| formula | symmetry | case | functional | remark | result | experiment |
|---|---|---|---|---|---|---|
| BaCaPt2O6 | Amm2 | - | DFT-r2SCAN | - | lattice constant a 7.649 Å; lattice constant b 3.211 Å; lattice constant c 10.26 Å; density 8.742 g/cm³; mean distance to the nearest neighbour 2.123 Å | - |
| S2SnTe2Zr | P3m1 | under uniaxial strain of +1.5% in the [11-20] direction, other dimensions fixed | rVV10 | - | mean distance to the nearest neighbour 2.743 Å; shortest distance from Sn to its first shell of neighbours 2.678 Å; longest distance from Sn to its first shell of neighbours 2.980 Å | - |
| Ag2Se | Cmcm | - | mBJ | - | computed band gap 1.16 eV | Ag2Se (phase not stated): band gap 0.15 eV (298 K, direct) |
| Hf2ZnZr3 | P4/mmm | - | DFT (LDA) | - | density of states within about 0.2 eV of the Fermi level 1.327 states/eV per atom | - |
| AlCaIn | I4/mmm | - | r2SCAN+SOC | - | density of states within about 0.2 eV of the Fermi level 0.466 states/eV per atom | - |
| Nb6Cr | C2/m | -1% uniaxial strain along [100] | SevenNet-l3i5 (machine-learned potential) | - | energy relative to the unstrained cell 0.357 meV/atom; uniaxial stress, positive in tension -0.622 GPa | - |
| HTeY | P-6m2 | - | SevenNet-0+D3(BJ) (machine-learned potential) | without LO-TO splitting | highest zone-center phonon 943 cm-1 | - |
| Mg2HgZnS4 | P3m1 | - | DFT-PBEsol | doubtful | static dielectric constant 9.7 | - |
| CaMgAgAuCd | C2221 | - | DFT-r2SCAN | - | density 7.020 g/cm³; mean distance to the nearest neighbour 2.840 Å; lattice constant a 5.981 Å; lattice constant b 12.78 Å; lattice constant c 5.962 Å; mean distance from the Cd site to its 8 nearest neighbours 2.897 Å | - |
| La2I5Br | Amm2 | - | HSE06+D3(BJ) | - | hole mass (harmonic mean over directions) 0.586 m_e; shear modulus (Hill average) 14.36 GPa; Young's modulus (Hill average) 36.04 GPa; highest zone-centre vibration of the computed cell 160.9 cm⁻¹; energy of mixing from LaI3 and LaBr3 in the Cmcm structure 4.938 meV/atom; Poisson's ratio (Hill average) 0.255 | - |
| Au2BaLaZn2 | P-3m1 | - | DFT-PBEsol | - | bulk modulus 57 GPa | - |
| Li7Sb | P-6m2 | - | OFR2 | - | formation energy -0.26 eV/atom | - |